Calculated properties

When a Ga atom (bonded to 4 O at 1.84 to 1.86 Å) in InGaZnO4 (amorphous) (defect-free, melt-quenched sample 3) is calculated with r2SCAN with semicore states (remark: such values missed their lab check; a learned potential made the glass; the sign means little, as η is near 1), the ⁷¹Ga quadrupole coupling C_Q (eQV_zz/h) is 12.6 MHz.

When a Ga atom (bonded to 4 O; 3.66 Å from the defect) at an O vacancy holding two H (charge +2; as one H on metal and a hydroxyl; the missing O was bonded to 2 In, 1 Ga and 1 Zn; nearest metals In at 1.6 Å, Ga at 2.4 Å, In at 2.5 Å, Zn at 2.8 Å and In at 3.7 Å) in amorphous InGaZnO_x (In/Ga/Zn molar ratio 4/1/1) is calculated with LAK on r2SCAN geometries (remark: such values missed their lab check; a learned potential made the glass; the sign means little, as η is near 1), the ⁷¹Ga quadrupole coupling C_Q (eQV_zz/h) is 10.7 MHz.

We ran HSE06 on r2SCAN geometries on a Ga atom (bonded to 5 O; to 4 O without the defect; 3.53 Å from the defect) at an O vacancy (charge +2; the missing O was bonded to 3 Ga; nearest metals Ga at 2.6 Å, Ga at 2.8 Å, Ga at 2.8 Å, Ga at 3.0 Å and Ga at 3.2 Å) in Ga2O3 (amorphous) (remark: such values missed their lab check; a learned potential made the glass) and found that its ⁷¹Ga quadrupole coupling C_Q (eQV_zz/h) is 14.9 MHz.